Calculated properties

r2SCAN-D4//ωB97X-D3(BJ) gives the gas-phase dissociative electron attachment e⁻ + PFCl → PCl⁻ + F (remark: not checked against measurements) an Eth (thermochemical, 0 K) of 3.78 eV.

scalar-relativistic r2SCAN gives an isolated pair of neutral Ar and Se atoms (lowest electronic state found, the interaction energy over the bare nuclei's repulsion) (remark: not checked against measurements) a screening function at r = 0.2 Å of 0.256, a screening function at r = 0.25 Å of 0.196, a screening function at r = 0.3 Å of 0.153, a screening function at r = 0.35 Å of 0.122, a screening function at r = 0.4 Å of 0.100 and a screening function at r = 0.45 Å of 0.0830.

rev-vdW-DF2 gives CH_ads + O_ads → OH_ads + C_ads on the (110) surface of molybdenum a dTS(C-H), breaking bond of 1.56 Å, a H-O bond length in the transition state (forming bond) of 1.24 Å, a modulus of the imaginary harmonic frequency of the transition structure on a rigid slab of 1509 1/cm, a net Bader charge on the adsorbate in the activated complex of -1.85 e and a ZPE difference between transition state and initial state of -0.12 eV.

rev-vdW-DF2 predicts that an adlayer of SiH on Ru(0001) (1.02 nm² cell) (remark: lies above a mixture of thinner and denser layers in rev-vdW-DF2) has a mean formation energy per adsorbate at 3.9 per nm², against SiH4(g) and H2(g) of -1.76 eV.

rev-vdW-DF2 predicts that CH3O on RhAl(110) with mixed Al/Rh termination (A = 1.01 nm²) has a WF at 5.9 per nm² of 2.66 eV, a mean Bader charge per adsorbate at 5.9 per nm² of -0.86 e, a WF at 6.9 per nm² of 2.96 eV and a mean Bader charge per adsorbate at 6.9 per nm² of -0.85 e.

ωB97M-V//r2SCAN+rVV10 gives the reaction O-[C3H9Si]* + AlMe2(OiPr) → O-AlMe(OiPr)* + [C3H9Si]Me (AlMe2(OiPr) = isopropoxodimethylaluminium) at a full inhibitor layer of (dimethylamino)trimethylsilane (bound by SiMe3(NMe2) + H* → SiC3H9* + C2H7N; 2.7 per nm²), less one molecule per cell, on amorphous Al2O3 with 7.2×10¹⁴ OH/cm² (supercell area of 1.11 nm²) (remark: not checked against measurements; one patch of a glass that a learned potential made; the slab has a lower form) a ΔEr for forming the adsorbed products from the non-interacting reactants of -1.17 eV and a net reaction energy with reactants and products at infinite separation of -0.57 eV.

r2SCAN+rVV10 gives the etch step (*O)3GeF + HF(g) + H2O(g) → (*O)2GeF2 + *OH + H2O(g) (HF breaking the Ge-O back bond, with H2O as the proton's relay; Ge in place of the reacting Si atom) on α-cristobalite SiO2(101) with 4.9 single silanols per nm² (1.63 nm² cell) (remark: the saddle covers only a later part of the step) a change in the slab's outward dipole per simulation cell on going from the unreacted surface to the saddle point of 0.09 e Å.

r2SCAN+rVV10 predicts that GaN (wurtzite), Lu content 16.7% of cation sites ((0001) film, +2% epitaxial strain, one Ga40Lu8N48 SQS supercell) (remark: not checked against measurements) has a longitudinal acoustic velocity along c (open circuit) of 6.50 km/s.

RPBE ΔSCF on r2SCAN+rVV10 geometries gives a surface Ni atom (bonded to 6 Al and 4 Ni, and to Al of the adsorbate; 0.2 Å below the adsorbate-free surface's top heavy atom) beside intact adsorbed AlCl3 on pristine NiAl (110) facet (coverage = 1.08/nm2) (remark: its lab check passed, but had no case like this) a Ni 2p3/2 BE (vs. EF, one-point calibration to experiment) of 853.20 eV and a Ni 2p3/2 relative binding energy (substrate line set to zero) of 0.32 eV.

CCSD(T)//ωB97X-D3(BJ) predicts that the gas-phase ion-pair formation e⁻ + HCOOH → O2CH⁺ (rearranged) + H⁻ + e⁻ (parent molecule: formic acid) (remark: not checked against measurements) has an Eth (thermochemical, 0 K) of 11.53 eV.

HSE06 ΔSCF predicts that a Hf atom (bonded to 6 O at 1.97 to 2.73 Å; 2.1 Å from the defect's centre; 4.8 Å into the amorphous HfO2 from the interface) at an O vacancy (charge +1; spin moment 1 μB; 5.5 Å into the amorphous HfO2 from the interface) in a stack of a-HfO2/a-SiO2 stack (remark: atoms' shifts narrowly missed their lab check; one small model of the interface; the mean of any spin-split line; the frozen core made Hf's shifts 21% too large in test molecules) has a Hf 4f core-level shift (CLS) referenced to the same atom in the defect-free cell of -0.24 eV.

r2SCAN + T-matrix and Boltzmann transport predicts that carbon-site tellurium in 4H-carborundum (4H structure, k site of the C sublattice, defect charge +2, 1e20 defects per cm³, phonon-carrier scattering excluded, isotropic average) (remark: this method missed its lab check on dopants that give free carriers; the defect's scattering is probably a little low) has a phononic thermal conductivity kph at 200 K of 204 W/m·K, a phononic thermal conductivity kph at 400 K of 110 W/m·K and a phononic thermal conductivity kph at 600 K of 79.6 W/m·K.